First-principles data

LaGdCuTiO6 (space group P21/m, monoclinic) was studied in HSE06, on the structure from r²SCAN+U, where its electronic permittivity equals 4.87.
AgCd2InS4 (space group Cm) was studied in HSE06 hybrid DFT, where its calculated band gap equals 1.26 eV.
Within HSE06 hybrid DFT, Al2SeO6 (space group Pnnm, orthorhombic) is found to have a calculated least direct gap of 4.82 eV and a calculated band gap with spin-orbit coupling of 4.82 eV.
Within fully quasi-harmonic phonons in HSE06 (with r²SCAN's k-mesh correction), orthorhombic ZnSiN2 (space group Pna21) is found to have a mean linear thermal expansion at 300 K in the full quasi-harmonic approximation by HSE06 of 4.1 10⁻⁶/K.